Computed values

hfac ligand loss from Ir(hfac)(CO)* to give Ir(CO)* and hfac* on Ir(111) (hfac: hexafluoroacetylacetonate) was studied in harmonic transition-state theory on r2SCAN+rVV10//rev-vdW-DF2 (remark: the same calculation in rev-vdW-DF2 missed its lab check on barriers; DFT didn't follow the whole path), where its log₁₀ of the forward rate constant k_f (s⁻¹) at 200 °C equals 5.9, its log₁₀ of the forward rate constant k_f (s⁻¹) at 300 °C equals 7.1, its log₁₀ of the forward rate constant k_f (s⁻¹) at 400 °C equals 7.9 and its log10 of the reverse reaction rate per site in s⁻¹ at unit coverages and 300 °C equals 8.7.
Within harmonic transition-state theory on r2SCAN+rVV10//rev-vdW-DF2, the reaction Al(C2H5)2* + IrF6* → Al(C2H5)2F* + IrF5* on Al/Ir-terminated IrAl(110) (remark: the same calculation in rev-vdW-DF2 missed its lab check on barriers; the surface itself rearranges) is found to have a log10 k_fwd (s⁻¹ per site, unit coverages) at 200 °C of 11.3, a log10 k_fwd (s⁻¹ per site, unit coverages) at 300 °C of 11.9 and a log10 k_fwd (s⁻¹ per site, unit coverages) at 400 °C of 12.2.
Within harmonic transition-state theory on optB88-vdW//rev-vdW-DF2, Al(CH3CH(CH3)O)I2* → Al(CH3CH(CH3)O)I* + I* on the Al-terminated Al3Ti(110) surface (remark: the same calculation in rev-vdW-DF2 missed its lab check on barriers) is found to have a log₁₀ of the forward rate constant k_f (s⁻¹) at 200 °C of 11.0, a log₁₀ of the forward rate constant k_f (s⁻¹) at 300 °C of 11.3, a log₁₀ of the forward rate constant k_f (s⁻¹) at 400 °C of 11.4, a log10 of the reverse reaction rate per site in s⁻¹ at unit coverages and 300 °C of 12.7 and a base-10 logarithm of the reactive sticking coefficient at 300 °C of 0.0.
Within harmonic transition-state theory on rev-vdW-DF2, *Al(CH3)3Cl → *Al(CH3)3 + *Cl over Rh(111) (remark: this method missed its lab check on barriers; a pose with a barely broken bond is lower; an earlier saddle may be higher; the saddle is mainly another motion than the bond's breaking; further bonds break past the saddle) is found to have a log₁₀ of the forward rate constant k_f (s⁻¹) at 200 °C of 9.4, a log₁₀ of the forward rate constant k_f (s⁻¹) at 300 °C of 10.0 and a log₁₀ of the forward rate constant k_f (s⁻¹) at 400 °C of 10.4.
Within harmonic transition-state theory on r2SCAN+rVV10//rev-vdW-DF2, the elementary step AlH(CH3)Cl* + * → AlH(CH3)* + Cl* on θ-CuAl2(001) with Al termination (remark: the same calculation in rev-vdW-DF2 missed its lab check on barriers) is found to have a log₁₀ of the forward rate constant k_f (s⁻¹) at 200 °C of 9.1, a log₁₀ of the forward rate constant k_f (s⁻¹) at 300 °C of 9.8, a log₁₀ of the forward rate constant k_f (s⁻¹) at 400 °C of 10.3, a log10 of the reverse reaction rate per site in s⁻¹ at unit coverages and 300 °C of 11.9 and a base-10 logarithm of the reactive sticking coefficient at 300 °C of 0.0.
Within harmonic transition-state theory on optB88-vdW//rev-vdW-DF2, the reaction SiH3N(C(CH3)(NCH(CH3)2))(CH(CH3)2)* → iPr-amd* + SiH3* on Ni-terminated δ-Ni2Si(100) (axes b < a < c) (iPr-amd: N,N'-diisopropylacetamidinate) (remark: the same calculation in rev-vdW-DF2 missed its lab check on barriers; it probably has a faster way to split) is found to have a log₁₀ of the forward rate constant k_f (s⁻¹) at 200 °C of 1.0, a log₁₀ of the forward rate constant k_f (s⁻¹) at 300 °C of 3.0, a log₁₀ of the forward rate constant k_f (s⁻¹) at 400 °C of 4.4, a log10 of the reverse reaction rate per site in s⁻¹ at unit coverages and 300 °C of -1.4 and a base-10 logarithm of the reactive sticking coefficient at 300 °C of 0.0.
the surface step RuCl4* + H* ⟶ RuCl3* + HCl* on RuAl(100) terminated by Al was studied in harmonic transition-state theory on optB88-vdW//rev-vdW-DF2 (remark: the same calculation in rev-vdW-DF2 missed its lab check on barriers; only an estimate, as no saddle converged), where its log10 k_fwd (s⁻¹ per site, unit coverages) at 200 °C equals -14.2, its log10 k_fwd (s⁻¹ per site, unit coverages) at 300 °C equals -9.1 and its log10 k_fwd (s⁻¹ per site, unit coverages) at 400 °C equals -5.5.
Within harmonic transition-state theory on rev-vdW-DF2, the reaction Ni(tmeda)* → Ni(CH3N(CH2)CH2CH2N(CH3)CH3)* + H* on Ni/Si-terminated NiSi(111) (tmeda: tetramethylethylenediamine) (remark: this method missed its lab check on barriers) is found to have a log₁₀ of the forward rate constant k_f (s⁻¹) at 200 °C of 0.4, a log₁₀ of the forward rate constant k_f (s⁻¹) at 300 °C of 2.9, a log₁₀ of the forward rate constant k_f (s⁻¹) at 400 °C of 4.6 and a log10 of the reverse reaction rate per site in s⁻¹ at unit coverages and 300 °C of -1.4.
Within harmonic transition-state theory on optB88-vdW//rev-vdW-DF2, the cleavage of one H atom from adsorbed CHNH to form CNH* and H* on the Sc/Si termination of ScSi(010) (axes chosen so that c < a < b) (remark: the same calculation in rev-vdW-DF2 missed its lab check on barriers) is found to have a log₁₀ of the forward rate constant k_f (s⁻¹) at 200 °C of 5.1, a log₁₀ of the forward rate constant k_f (s⁻¹) at 300 °C of 6.5, a log₁₀ of the forward rate constant k_f (s⁻¹) at 400 °C of 7.5 and a log10 of the reverse reaction rate per site in s⁻¹ at unit coverages and 300 °C of 5.1.
the surface reaction CCHC_ads → CHC_ads + C_ads over Ru(10-15) was studied in harmonic transition-state theory on r2SCAN+rVV10//rev-vdW-DF2 (remark: the same calculation in rev-vdW-DF2 missed its lab check on barriers), where its log₁₀ of the forward rate constant k_f (s⁻¹) at 200 °C equals 5.5, its log₁₀ of the forward rate constant k_f (s⁻¹) at 300 °C equals 6.9, its log₁₀ of the forward rate constant k_f (s⁻¹) at 400 °C equals 7.9 and its log10 of the reverse reaction rate per site in s⁻¹ at unit coverages and 300 °C equals -1.2.
Within harmonic transition-state theory on r2SCAN+rVV10//rev-vdW-DF2, SiI2OCH(CH2N(CH3)2)(CH3)* → SiIOCH(CH2N(CH3)2)(CH3)* + I* on the Si-terminated NiSi2(111) surface (remark: the same calculation in rev-vdW-DF2 missed its lab check on barriers) is found to have a log₁₀ of the forward rate constant k_f (s⁻¹) at 200 °C of 5.2, a log₁₀ of the forward rate constant k_f (s⁻¹) at 300 °C of 6.6, a log₁₀ of the forward rate constant k_f (s⁻¹) at 400 °C of 7.5 and a log10 of the reverse reaction rate per site in s⁻¹ at unit coverages and 300 °C of 6.6.
Within harmonic transition-state theory on r2SCAN+rVV10//rev-vdW-DF2, the reaction Mo(NH3)I* → Mo(NH2)I* + H* on Mo/N-terminated β-Mo2N(001) (remark: the same calculation in rev-vdW-DF2 missed its lab check on barriers) is found to have a log₁₀ of the forward rate constant k_f (s⁻¹) at 200 °C of 4.1, a log₁₀ of the forward rate constant k_f (s⁻¹) at 300 °C of 5.4 and a log₁₀ of the forward rate constant k_f (s⁻¹) at 400 °C of 6.3.